{"compound": "Hf3GeO8(110) surface", "space_group": "P-43m", "system": "top layer 2 O, then 2 Hf and, on the other side, top layer HfGeO4, then 2 O", "method": "r²SCAN", "avg. surface energy γs [J/m²]": 1.84, "energy of occupied surface states above the valence band maximum [eV]": 0.95, "onset of empty surface states below the bulk CB edge [eV]": 0.41, "average isotropic surface stress (positive = tensile) [N/m]": 0.6}
{"compound": "Al8Mn4Gd(110) surface", "space_group": "I4/mmm", "system": "top layer 2 Al, then 2 Al and 2 Mn and, on the other side, top layer GdMn2, then 2 Al", "method": "r²SCAN", "avg. surface energy γs [J/m²]": 1.71, "average isotropic surface stress (positive = tensile) [N/m]": 0.6}
{"compound": "WTi3B4(100) surface", "space_group": "Pm", "system": "top layer Ti, then B and B and, on the other side, top layer TiB, then B", "method": "r²SCAN", "avg. surface energy γs [J/m²]": 3.58, "average isotropic surface stress (positive = tensile) [N/m]": 1.9}
{"compound": "ordered CdTe0.875Se0.125(110) surface", "space_group": "F-43m", "system": "top layer Cd4Te4, then Cd4Te3Se and, on the other side, top layer Cd4Te3Se, then Cd4Te4", "method": "r²SCAN+rVV10", "avg. surface energy γs [J/m²]": 0.37, "average isotropic surface stress (positive = tensile) [N/m]": 0.3}